We ran HSEsol on a pair made of Sc at the Hf position and F at the O position in baddeleyite-type HfO2 (most stable geometry for each charge state) (remark: not checked against measurements) and found that its Ω_rel for q = +1 with EF at the valence-band maximum is -0.5 Å³ and its relaxation volume ΔV_rel of the +1 charge state, Fermi energy at the conduction band edge is 1.4 Å³.
We ran DD-r2SCAN on a pair made of a native N interstitial and Zr at the Al position in AlN (most stable geometry for each charge state) (remark: not checked against measurements) and found that its Ω_rel for q = +1 with EF at the valence-band maximum is 18.2 Å³, its relaxation volume ΔV_rel of the +1 charge state, Fermi energy at the conduction band edge is 25.2 Å³, its dE_f/dε_∥ ((001) biaxial strain, tension positive, charge state +1, EF = E_VBM) is -409 meV/%, its strain sensitivity of the defect formation energy under [100] uniaxial tensile stress, signed minimum over orientations (q = +1, Fermi level at VBM) is -186 meV/% and its strain coefficient of the formation energy (tension positive) for uniaxial loading along [100] with free lateral relaxation, most positive over orientations, charge +1, Fermi level at EV is -73 meV/%.
We ran DFT-HSE06 on a pair made of a Si vacancy defect and Hf at the Si position in low quartz (SiO2) (most stable geometry for each charge state) (remark: depends on the cell's size; not checked against measurements) and found that its relaxation volume of the defect with charge 0 is 2.1 Å³, its strain derivative of the formation energy in charge state 0 under tensile biaxial strain in the (001) plane is -57 meV/%, its strain sensitivity of the defect formation energy under [100] uniaxial tensile stress, signed minimum over orientations (q = 0) is -58 meV/% and its rate of change of the formation energy with uniaxial-stress tensile strain along [100], q = 0, highest value over orientations is -10 meV/%.
When Li on Ga's site next to Mn on Ga's site in wurtzite GaN (space group P63mc) (in its lowest form at each charge) is calculated with DD-r2SCAN (remark: not checked against measurements), the Ω_rel for q = -1 with EF at the valence-band maximum is 0.8 Å³, the relaxation volume ΔV_rel of the -1 charge state, Fermi energy at the conduction band edge is -5.3 Å³, the dE_f/dε_∥ ((001) biaxial strain, tension positive, charge state -1, EF = E_VBM) is -42 meV/%, the strain sensitivity of the defect formation energy under [100] uniaxial tensile stress, signed minimum over orientations (q = -1, Fermi level at VBM) is -44 meV/% and the strain coefficient of the formation energy (tension positive) for uniaxial loading along [100] with free lateral relaxation, most positive over orientations, charge -1, Fermi level at EV is 1 meV/%.
We ran DFT-r2SCAN on a pair made of Ge at the La position and Al at the La position in hexagonal La2O3 (space group P-3m1) (most stable geometry for each charge state) (remark: not checked against measurements) and found that its Ω_rel for q = -1 with EF at the valence-band maximum is -9.0 Å³, its relaxation volume ΔV_rel of the -1 charge state, Fermi energy at the conduction band edge is -9.3 Å³, its dE_f/dε_∥ ((001) biaxial strain, tension positive, charge state -1, EF = E_VBM) is 320 meV/%, its strain sensitivity of the defect formation energy under [100] uniaxial tensile stress, signed minimum over orientations (q = -1, Fermi level at VBM) is 37 meV/% and its strain coefficient of the formation energy (tension positive) for uniaxial loading along [100] with free lateral relaxation, most positive over orientations, charge -1, Fermi level at EV is 74 meV/%.
When Hf on In's site next to Mg on In's site in bixbyite In2O3 (space group Ia-3) (in its lowest form at each charge) is calculated with DD-r2SCAN (remark: not checked against measurements), the Ω_rel for q = +1 with EF at the valence-band maximum is -3.9 Å³ and the relaxation volume ΔV_rel of the +1 charge state, Fermi energy at the conduction band edge is 1.8 Å³.
We ran DFT-HSE06 on a pair made of La at the Hf position and Al at the Hf position in ordered Hf0.5Zr0.5O2 (space group Pc) (ordered phase of the alloy, minimum-energy defect configuration at each q) (remark: not checked against measurements) and found that its Ω_rel for q = -2 with EF at the valence-band maximum is 10.0 Å³, its relaxation volume ΔV_rel of the -2 charge state, Fermi energy at the conduction band edge is 6.5 Å³, its dE_f/dε_∥ ((001) biaxial strain, tension positive, charge state -2, EF = E_VBM) is -159 meV/% and its strain derivative of the defect formation energy under uniaxial tension along [100], charge state -2, Fermi level at the VBM is -5 meV/%.
We ran DFT-HSE06 on a pair made of Zr at the Sc position and F at the O position in cubic Sc2O3 (space group Ia-3) (most stable geometry for each charge state) (remark: not checked against measurements) and found that its Ω_rel for q = +1 with EF at the valence-band maximum is 5.1 Å³ and its relaxation volume ΔV_rel of the +1 charge state, Fermi energy at the conduction band edge is 6.4 Å³.
When Pd on Ta's site in rock-salt TaC (space group Fm-3m) is calculated with DFT-PBEsol (remark: not checked against measurements), the relaxation volume is 1.0 Å³, the strain derivative of the formation energy under tensile biaxial strain in the (001) plane is -37 meV/% and the ∂E_form/∂ε for [100] uniaxial loading with free lateral relaxation, tensile strain positive is -16 meV/%.
We ran DD-r2SCAN on a pair made of substitutional Be and substitutional Al in cubic diamond (C) (most stable geometry for each charge state) and found that its relaxation volume of the defect with charge 0 is 9.5 Å³, its minimum dE_f/dε over defect orientations for biaxial tensile strain in the (001) plane, charge state 0 is -545 meV/%, its maximum dE_f/dε over defect orientations for biaxial tensile strain in the (001) plane, charge state 0 is -470 meV/%, its strain sensitivity of the defect formation energy under [110] uniaxial tensile stress, signed minimum over orientations (q = 0) is -390 meV/% and its rate of change of the formation energy with uniaxial-stress tensile strain along [110], q = 0, highest value over orientations is -149 meV/%.
We ran DFT-HSE06 on a pair made of F at the O position and F at the O position in α-quartz GeO2 (most stable geometry for each charge state) (remark: the pair may not be bound; energies and stresses disagree on it; not checked against measurements) and found that its Ω_rel for q = +2 with EF at the valence-band maximum is -3.1 Å³ and its relaxation volume ΔV_rel of the +2 charge state, Fermi energy at the conduction band edge is 14.9 Å³.
When a pair made of H in an interstitial position and Nb at the Zr position in monoclinic ZrO2 (space group P21/c) (most stable geometry for each charge state) is calculated with DFT-HSE06 (remark: not checked against measurements), the Ω_rel for q = -1 with EF at the valence-band maximum is -0.2 Å³ and the relaxation volume ΔV_rel of the -1 charge state, Fermi energy at the conduction band edge is 0.3 Å³.
When a pair made of Li at the Be position and B at the Be position in bromellite (BeO) (most stable geometry for each charge state) is calculated with DFT-r2SCAN (remark: the pair may not be bound; not checked against measurements), the Ω_rel for q = -2 with EF at the valence-band maximum is 11.2 Å³, the relaxation volume ΔV_rel of the -2 charge state, Fermi energy at the conduction band edge is -4.6 Å³, the dE_f/dε_∥ ((001) biaxial strain, tension positive, charge state -2, EF = E_VBM) is -405 meV/%, the strain sensitivity of the defect formation energy under [100] uniaxial tensile stress, signed minimum over orientations (q = -2, Fermi level at VBM) is -189 meV/% and the strain coefficient of the formation energy (tension positive) for uniaxial loading along [100] with free lateral relaxation, most positive over orientations, charge -2, Fermi level at EV is -91 meV/%.
We ran DFT-r2SCAN on one excess S atom in CoSi2 (space group Fm-3m) (in a Co site, the original Co pushed off it) (remark: probably only metastable against splitting into two defects) and found that its ΔV_rel, 192-site supercell is 13.5 Å³, its shortest defect–Si distance is 2.39 Å and its Bader charge on the S point-defect atom is -1.47 e.
We ran RPBE on a pair made of a lattice vacancy and substitutional Sn in Ni (lowest-energy structure on the migration pathway) (remark: this method missed its lab check) and found that its relaxation volume is 4.8 Å³.
When a pair made of Mg at the Al position and F at the O position in theta-Al2O3 (most stable geometry for each charge state) is calculated with DFT-HSE06 (remark: not checked against measurements), the Ω_rel for q = -2 with EF at the valence-band maximum is 10.2 Å³, the relaxation volume ΔV_rel of the -2 charge state, Fermi energy at the conduction band edge is -4.3 Å³, the dE_f/dε_∥ ((001) biaxial strain, tension positive, charge state -2, EF = E_VBM) is -128 meV/% and the strain derivative of the defect formation energy under uniaxial tension along [100], charge state -2, Fermi level at the VBM is -23 meV/%.
We ran DFT-HSE06 on Be at the Ga position in GaAs (most stable geometry for each charge state) and found that its Ω_rel for q = -1 with EF at the valence-band maximum is -13.3 Å³, its relaxation volume ΔV_rel of the -1 charge state, Fermi energy at the conduction band edge is -32.1 Å³, its dE_f/dε_∥ ((001) biaxial strain, tension positive, charge state -1, EF = E_VBM) is 69 meV/% and its strain derivative of the defect formation energy under uniaxial tension along [110], charge state -1, Fermi level at the VBM is 34 meV/%.
We ran DFT-HSE06 on Co in an interstitial position in rhombohedral AlLaO3 (space group R-3c) (lowest-energy structure on the migration pathway) (remark: rough, as the host's stress is far from linear; a rival form or path lies close; depends on the cell's size; not checked against measurements) and found that its relaxation volume of the defect with charge 0 is 12.5 Å³.
We ran DD-r2SCAN on N on O's site next to a vacancy of O in HfSiO4 (space group I41/amd) (in its lowest form at each charge) (remark: not checked against measurements) and found that its Ω_rel for q = +1 with EF at the valence-band maximum is 2.4 Å³, its relaxation volume ΔV_rel of the +1 charge state, Fermi energy at the conduction band edge is 6.3 Å³, its dE_f/dε_∥ ((001) biaxial strain, tension positive, charge state +1, EF = E_VBM) is -58 meV/%, its strain sensitivity of the defect formation energy under [100] uniaxial tensile stress, signed minimum over orientations (q = +1, Fermi level at VBM) is -91 meV/% and its strain coefficient of the formation energy (tension positive) for uniaxial loading along [100] with free lateral relaxation, most positive over orientations, charge +1, Fermi level at EV is 36 meV/%.
When Zr in an interstitial position in rutile SnO2 (lowest-energy structure on the migration pathway) is calculated with DFT-r2SCAN (remark: not checked against measurements), the Ω_rel for q = +4 with EF at the valence-band maximum is 17.4 Å³ and the relaxation volume ΔV_rel of the +4 charge state, Fermi energy at the conduction band edge is 51.6 Å³.
When a pair made of Ga at the Mg position and Al at the Mg position in MgO (most stable geometry for each charge state) is calculated with DFT-r2SCAN (remark: not checked against measurements), the relaxation volume of the defect with charge 0 is 9.7 Å³, the minimum dE_f/dε over defect orientations for biaxial tensile strain in the (001) plane, charge state 0 is -144 meV/%, the maximum dE_f/dε over defect orientations for biaxial tensile strain in the (001) plane, charge state 0 is -139 meV/%, the strain sensitivity of the defect formation energy under [110] uniaxial tensile stress, signed minimum over orientations (q = 0) is -98 meV/% and the rate of change of the formation energy with uniaxial-stress tensile strain along [110], q = 0, highest value over orientations is -38 meV/%.
When In on Si's site next to In on Si's site in diamond cubic Si (space group Fd-3m) (in its lowest form at each charge) is calculated with DFT-HSE06, the relaxation volume of the defect with charge 0 is 23.1 Å³, the strain derivative of the formation energy in charge state 0 under tensile biaxial strain in the (001) plane is -177 meV/%, the strain sensitivity of the defect formation energy under [110] uniaxial tensile stress, signed minimum over orientations (q = 0) is -137 meV/% and the rate of change of the formation energy with uniaxial-stress tensile strain along [110], q = 0, highest value over orientations is -29 meV/%.
When a pair made of N in an interstitial position and As at the Si position in 4H-SiC (most stable geometry for each charge state) is calculated with DD-r2SCAN (remark: the pair may not be bound; not checked against measurements), the Ω_rel for q = +2 with EF at the valence-band maximum is 12.7 Å³, the relaxation volume ΔV_rel of the +2 charge state, Fermi energy at the conduction band edge is 13.6 Å³, the dE_f/dε_∥ ((001) biaxial strain, tension positive, charge state +2, EF = E_VBM) is -420 meV/%, the strain sensitivity of the defect formation energy under [100] uniaxial tensile stress, signed minimum over orientations (q = +2, Fermi level at VBM) is -217 meV/% and the strain coefficient of the formation energy (tension positive) for uniaxial loading along [100] with free lateral relaxation, most positive over orientations, charge +2, Fermi level at EV is -72 meV/%.
We ran r2SCAN (VASP) on the gold vacancy at a coherent twin boundary with (111) as the twin plane in Au (space group Fm-3m) and found that its ΔV_rel at a site remote from the fault plane is -6.7 Å³.
We ran DFT-HSE06 on Zr on Ga's site in zinc-blende GaP (space group F-43m) (in its lowest form at each charge) (remark: not checked against measurements) and found that its Ω_rel for q = +1 with EF at the valence-band maximum is 13.7 Å³, its relaxation volume ΔV_rel of the +1 charge state, Fermi energy at the conduction band edge is 10.5 Å³, its dE_f/dε_∥ ((001) biaxial strain, tension positive, charge state +1, EF = E_VBM) is -86 meV/% and its strain derivative of the defect formation energy under uniaxial tension along [110], charge state +1, Fermi level at the VBM is -42 meV/%.
When one Cl atom captured by the N monovacancy in AlTiN2 (space group I41/amd) (Cl adjacent to 3 Al, 3 Ti, 2 N) is calculated with DFT-r2SCAN (remark: rough, from a coarse k-mesh), the relaxation volume is 12.2 Å³.
We ran DD-r2SCAN on P on Si's site next to Y on Zr's site in ZrSiO4 (space group I41/amd) (in its lowest form at each charge) (remark: the pair may not be bound; not checked against measurements) and found that its Ω_rel for q = -2 with EF at the valence-band maximum is 13.6 Å³, its relaxation volume ΔV_rel of the -2 charge state, Fermi energy at the conduction band edge is 5.0 Å³, its dE_f/dε_∥ ((001) biaxial strain, tension positive, charge state -2, EF = E_VBM) is -177 meV/%, its strain sensitivity of the defect formation energy under [100] uniaxial tensile stress, signed minimum over orientations (q = -2, Fermi level at VBM) is -87 meV/% and its strain coefficient of the formation energy (tension positive) for uniaxial loading along [100] with free lateral relaxation, most positive over orientations, charge -2, Fermi level at EV is -81 meV/%.
We ran DFT-r2SCAN on a pair made of Al at the Zn position and Al at the Zn position in zinc-blende ZnS (most stable geometry for each charge state) (remark: the pair may not be bound; not checked against measurements) and found that its Ω_rel for q = +2 with EF at the valence-band maximum is 8.0 Å³, its relaxation volume ΔV_rel of the +2 charge state, Fermi energy at the conduction band edge is 26.7 Å³, its (dE_f/dε_∥)_min over orientations, (001) biaxial strain, tension positive, q = +2, EF = E_VBM is -33 meV/%, its biaxial strain coefficient of the defect formation energy ((001) plane, tensile positive), highest value over all orientations, charge state +2, Fermi energy at the valence-band edge is -29 meV/%, its strain sensitivity of the defect formation energy under [110] uniaxial tensile stress, signed minimum over orientations (q = +2, Fermi level at VBM) is -17 meV/% and its strain coefficient of the formation energy (tension positive) for uniaxial loading along [110] with free lateral relaxation, most positive over orientations, charge +2, Fermi level at EV is -14 meV/%.
When a pair made of Hf at the Ga position and Be at the Ga position in β-Ga2O3 (space group C2/m) (most stable geometry for each charge state) is calculated with DD-r2SCAN (remark: not checked against measurements), the Ω_rel for q = +1 with EF at the valence-band maximum is 1.9 Å³ and the relaxation volume ΔV_rel of the +1 charge state, Fermi energy at the conduction band edge is 9.1 Å³.
When Cl on Se's site next to N on Se's site in zinc-blende ZnSe (space group F-43m) (in its lowest form at each charge) is calculated with DFT-r2SCAN (remark: not checked against measurements), the relaxation volume of the defect with charge 0 is -24.3 Å³, the minimum dE_f/dε over defect orientations for biaxial tensile strain in the (001) plane, charge state 0 is 65 meV/%, the maximum dE_f/dε over defect orientations for biaxial tensile strain in the (001) plane, charge state 0 is 91 meV/%, the strain sensitivity of the defect formation energy under [110] uniaxial tensile stress, signed minimum over orientations (q = 0) is 16 meV/% and the rate of change of the formation energy with uniaxial-stress tensile strain along [110], q = 0, highest value over orientations is 52 meV/%.
When a pair made of P at the Si position and P at the Si position in Si2N2O (space group Cmc21) (most stable geometry for each charge state) is calculated with DFT-r2SCAN (remark: not checked against measurements), the Ω_rel for q = -2 with EF at the valence-band maximum is 13.4 Å³, the relaxation volume ΔV_rel of the -2 charge state, Fermi energy at the conduction band edge is -7.9 Å³, the dE_f/dε_∥ ((001) biaxial strain, tension positive, charge state -2, EF = E_VBM) is -208 meV/% and the strain derivative of the defect formation energy under uniaxial tension along [100], charge state -2, Fermi level at the VBM is -38 meV/%.
We ran DFT-r2SCAN on Si on N's site next to Si on N's site in beta-Si3N4 (space group P63/m) (in its lowest form at each charge) (remark: not checked against measurements) and found that its relaxation volume of the defect with charge 0 is 32.3 Å³, its strain derivative of the formation energy in charge state 0 under tensile biaxial strain in the (001) plane is -1179 meV/% and its slope of defect formation energy vs. axial tensile strain, uniaxial stress in the [100] direction, q = 0 is -341 meV/%.